Simulation summary

Task: estimate the r2SCAN on r2SCAN+rVV10 geometries result for a surface In atom (bonded to 5 O, and to O of the adsorbate; 1.3 Å below the adsorbate-free surface's top heavy atom; one of 3 alike) beside the adsorbed product of the step OH* + H2O2 → OOH* + H2O on (111) facet of In2O3 in the bixbyite structure, hydroxylated to 3.4 bridging OH per nm² (0.56 nm⁻² coverage) (remark: the product may have lower forms).
Answer: net Bader charge of the indium atom in the ground state 1.94 e, Bader charge on core-ionised In, counting the hole's positive charge 2.37 e and spread of initial-state In 3d5/2 binding-energy shifts over like sites (maximum minus minimum) 0.12 eV

Q: What does detailed balance with unit sticking on rev-vdW-DF2 give for CH3NH2 adsorbed on the Si/Ti termination of Ti5Si3(0001) (remark: this method missed its lab check on binding energies; the program warned about an electronic state)?
A: The base-10 logarithm of the desorption rate constant in s⁻¹ at 200 °C is 2.3, the base-10 logarithm of the desorption rate constant in s⁻¹ at 300 °C is 4.7 and the base-10 logarithm of the desorption rate constant in s⁻¹ at 400 °C is 6.3.

Q: What does PBEsol + Landauer transport give for the Σ5 (210)[001] symmetric tilt GB in CsCl-type NiAl with Mn on Al sites (1.36 solutes per nm² of boundary) (remark: the same calculation in r2SCAN missed its lab check on pure metals' clean boundaries; what a magnetic solute adds depends strongly on the functional; may not be converged)?
A: The ΔRA relative to the clean boundary is 0.052 fΩ m², the RA product is 0.835 fΩ m², the mean reflection coefficient for electrons is 46.1 % and the ballistic Landauer conductance per unit area is 0.5518 ×10¹⁵ S/m².

Q: What does HSE06 on r2SCAN geometries give for a Ga atom (bonded to 5 O at 1.86 to 2.05 Å) in glassy Ga2O3 (melt-quench model no. 7, without defects) (remark: such values missed their lab check; a learned potential made the glass)?
A: The ⁷¹Ga quadrupole coupling constant (C_Q) is -14.6 MHz.

Q: What does DFT (r2SCAN) give for a Hg_Ge center in diamond-cubic Ge (#227) (ground-state configuration in each charge state)?
A: The ΔV_rel (q = -2, E_F = E_V) is 12.2 Å^3, the relaxation volume ΔV_rel of the -2 charge state, Fermi energy at the conduction band edge is -2.7 Å^3, the ∂E^f/∂ε_biax, (001) plane, tensile ε > 0, q = -2, E_F = VBM is -71 meV/% and the formation energy change per unit tensile strain under [110] uniaxial stress, q = -2, E_F at the valence band maximum is -35 meV/%.

Q: What does PBEsol at r2SCAN's lattice give for the C_O–Ga_Zr complex in monoclinic ZrO2 (#14) (charge +2, at a 3-fold site of O, C1 symmetry, local vibrational mode: the 2nd highest of 2, mainly a stretch of O-C) (remark: its lab check passed, but had no case like this)?
A: The harm. freq. is 1192 cm⁻¹.

Q: What does rev-vdW-DF2 give for Sn_3/ML-MoSe2 (ML = monolayer) (most stable structure located, not reacted with the substrate) (remark: the same calculation in r2SCAN+rVV10 missed its lab check; the program warned about an electronic state)?
A: The per-atom atomization energy of the supported cluster, to free atoms and the bare surface is 2.28 eV.

Q: What does HISS give for a Si vacancy close to the SiO2/strained Si0.75Ge0.25(110) interface (in-plane lattice constant of Si) (6.5 Å inside Si0.75Ge0.25 measured from interface 2, 2 Ge + 2 Si first neighbours, Fermi energy at the top of the Si0.75Ge0.25 valence band, μ_Si referenced to Si) (remark: one site in one model; not checked against measurements)?
A: The defect formation energy in charge state +2 is 4.15 eV, the defect formation energy in charge state +1 is 3.90 eV, the defect formation energy in charge state 0 is 3.91 eV and the defect formation energy in charge state -1 is 4.70 eV.

Q: What does RPBE ΔSCF on r2SCAN+rVV10 geometries give for a C atom (in C2H5Zn; bonded to 2 H, C and Zn) of the adsorbed product of the step ZnEt2 → ZnEt* + Et* on uncovered (111) face of palladium (0.95 nm⁻² coverage) (remark: not checked against measurements; the product may have lower forms)?
A: The core-level C 1s binding-energy shift (relative to C bonded to 2 H, C and Zn in gaseous ZnEt2, after adding the adsorbate-free surface's work function) is -1.36 eV.

Task: estimate the DFT (PBEsol) result for Zn-Si co-doped h-BN-like GaN (16.7% Zn, 16.7% Si of cation sites), constrained to be planar (epitaxially strained to the (0001) plane of the wurtzite phase at 0% biaxial strain, single Ga32Zn8Si8N48 SQS) (remark: the same calculation in HSE06 missed its lab check).
Answer: calculated E_gap (counting any defect levels) 1.34 eV

Q: What does DFT (r2SCAN) give for near-interface Ga vacancy in a pseudomorphic Al0.25Ga0.75N/GaN(0001) heterostructure (4.2 Å into the Al0.25Ga0.75N from interface 1, the Ga face, (0001), of GaN against Al0.25Ga0.75N) (remark: one site in one model; one charge is only metastable; the defect moves or rebonds away from this site; the same calculation in HSE06 missed its lab check)?
A: The E_t − E_v (+4/+3), GaN is -0.43 eV.

Task: estimate the DFT (r2SCAN) result for an O vacancy with added 2 H near the interface of amorphous Al2O3 on amorphous SiO2 (1.2 Å into the amorphous Al2O3 from interface 1) (remark: one site in one model; includes a wider rearrangement of the stack; an unsure charge correction; a lower structure may be missing; not checked against measurements).
Answer: passivation energy gain relative to 2 free H atoms (positive = bound), for charge +2 both with and without the added atoms 4.23 eV and binding energy of 2 H relative to free atoms (positive = bound), with the Fermi level at midgap of amorphous Al2O3 4.23 eV

Task: estimate the rev-vdW-DF2 result for the first-order saddle point for O diffusion into the stepped Rh(211) surface (9.9 O/nm² (7/cell), weakest-bound adatom, surface ↔ subsurface (≤ 2.15 Å deep), most stable site of each, rest on the surface) (remark: the saddle leads to a state with another adatom moved).
Answer: height of the oxygen atom over the uppermost atoms of the pristine surface -1.09 Å, shortest d(O–Rh) 1.96 Å, nearest-neighbor O–O distance between this atom and the rest of the layer 2.71 Å and Bader charge of the oxygen atom -0.83 e

Task: estimate the r2SCAN ΔSCF result for a Hf atom (bonded to 6 O at 2.08 to 2.22 Å; 2.9 Å into the amorphous HfO2 from the electrode's outer plane) in a stack of amorphous HfO2 between TiN(111) electrodes with 5.2 more O per nm² (remark: atoms' shifts narrowly missed their lab check; one small model of the interface; the stack has a lower, rebuilt form; a final state screened by an electron from the metal, up to 1 eV under the poorly screened one; the oxide's binding energies are probably too high).
Answer: ΔBE (Hf 4f, Fermi-referenced solid minus vacuum-referenced HfF4 gas) -8.23 eV

Q: What does r2SCAN on r2SCAN+rVV10 geometries give for a surface Hf atom (bonded to 4 O, and to C of the adsorbate; 0.9 Å below the adsorbate-free surface's top heavy atom) beside intact adsorbed SiMe3(NHSiMe3) on clean (001)-oriented monoclinic HfO2 surface (0.95 nm⁻² coverage) (remark: the surface is metastable, as it has a lower form; at best metastable, as a reacted form is lower; a bond of the surface opens)?
A: The net Bader charge of the hafnium atom in the ground state is 2.50 e and the Bader charge on core-ionised Hf, counting the hole's positive charge is 2.63 e.

Task: estimate the r2SCAN+rVV10 result for a single adatom of W on Mo(110) with one quarter of its top-layer sites taken by Ge (remark: this method missed its lab check on metal adatoms; the added element's arrangement is assumed).
Answer: adsorption energy referenced to the isolated gas-phase atom (negative if bound) -5.609 eV

Task: estimate the PBEsol on HSE06 geometries result for the C_Si–S_O complex in α-quartz SiO2 (#154) (charge +1, spin 1/2, about C1 symmetry, nucleus: Si with 3 O at 1.61 Å and 1 S at 2.09 Å, 2.09 Å from the atom with the most spin) (remark: the isotropic part lacks core polarization).
Answer: isotropic hyperfine constant a(²⁹Si) 27.0 MHz and ²⁹Si dipolar hyperfine coupling T (A∥ = a_iso + 2T) 0.32 MHz

Q: What does r2SCAN ΔSCF on r2SCAN+rVV10 geometries give for a surface O atom (bonded to 3 Al; accepting an H bond from O; 2.4 Å below the adsorbate-free surface's top heavy atom) beside intact adsorbed pyridine on hydroxylated (0001)-oriented α-Al2O3 slab with 5.1 singly coordinated and 5.1 bridging OH groups per nm² (0.73 nm⁻² coverage) (remark: a bond of the surface opens)?
A: The BE(O 1s) relative to E_vac of the surface prior to adsorption (single-line experimental calibration) is 536.46 eV, the XPS chemical shift of O 1s from the substrate component is -0.06 eV, the O 1s initial-state shift vs. the substrate line is -0.23 eV and the final-state contribution to the O 1s core-level shift relative to the substrate peak is 0.17 eV.

Q: What does r2SCAN ΔSCF give for the O atom (of those within 4 Å) whose 1s level changes most at an O vacancy (charge 0) in low-density amorphous structure of InGaZnO4 at 4.75 grams per cubic centimetre (remark: not checked against measurements; a learned potential made the glass; some sites aren't minima in HSE06; some sites include a lasting rearrangement of the glass)?
A: The avg. ΔBE(O 1s) (32 sites, vs. mean O BE of the defect-free film) is -0.19 eV, the O 1s core-level shift (CLS) from the mean O 1s BE of the defect-free film, minimum across 32 sites is -1.01 eV, the XPS binding-energy shift of O 1s from the oxygen average in the defect-free film (highest value among 32 sites) is 0.66 eV and the O 1s binding energy shift scatter (1σ, 32 sites) is 0.45 eV.

Task: estimate the HSE06 on r2SCAN geometries result for a Zn atom (neighbours O at 1.95, 1.97, 2.03 and 2.07 Å; nearest metal Zn at 2.93 Å; 5.41 Å from the defect) at an O vacancy holding one H (charge 0; as H on metal; the missing O was bonded to 1 In and 2 Ga; nearest metals Ga at 1.7 Å, In at 2.2 Å, Ga at 2.9 Å, Ga at 3.2 Å and Ga at 3.6 Å) in amorphous In-Ga-Zn oxide (In:Ga:Zn = 1:4:1) (remark: a learned potential made the glass; it may ionize in a larger cell; this form is never the stable one in HSE06).
Answer: local s spin magnetization inside the PAW sphere 0.007 electrons, atomic p spin population (PAW sphere) 0.006 electrons and local d spin magnetization in the PAW sphere 0.006 electrons

Task: estimate the PBEsol ΔSCF on r2SCAN+rVV10 geometries result for an O atom (in Cl2OV; bonded to V) of the adsorbed product of the step Si-H* + VOCl3 → Si-VOCl2* + HCl on silicon (100) surface in the 2×1 reconstruction with one hydrogen atom bonded to each dimer atom (0.85 nm⁻² coverage) (remark: not checked against measurements; the product may have lower forms; less sure, as electrons probably drifted into a level that the hole pulls down).
Answer: ΔBE(O 1s) vs. O bonded to V in VOCl3(g) -3.09 eV

Q: What does ωB97X-D3(BJ) give for the gas-phase reaction CuI + (CH3)2NNH2 → Cu(CH3N(CH3)NH) + HI?
A: The newly formed Cu–N bond distance in product 1 is 1.88 Å, the Cu-N Mayer BO (bond formed, product 1) is 1.05, the Hirshfeld partial charge on the Cu atom of the first product is 0.27 e, the r_H–I (new bond in product 2) is 1.61 Å and the MBO of the newly formed H–I bond in product 2 is 0.99.

Task: estimate the RPBE//rev-vdW-DF2 result for the reaction W(cyclo[CCHCHCHCHCH])* → W* + cyclo[CCHCHCHCHCH]* on Si-terminated tetragonal WSi2(112) precovered with 14.5 Si per nm² (cell cross-section 1.24 nm^2) (remark: the surface itself rearranges; the layer rearranges into a higher form than its reference, and a lower one may exist; the search may have missed a lower arrangement of the layer).
Answer: E_a from the adsorbed reactant 0.49 eV

Task: estimate the LDA on r2SCAN+rVV10 geometries result for a shorted capacitor of polar (Pca21) Hf0.5Zr0.5O2 (111) between Ir(111) electrodes (6 cation planes thick, ordered alloy, fcc Ir strained to fit the film, abrupt single-domain model, polarization counted from cubic fluorite, with 1/2 H added for each outermost cation at its top interface, polarized away from the top interface) (remark: not checked against measurements).
Answer: change in electron barrier height at the top interface relative to the stoichiometric interface 0.03 eV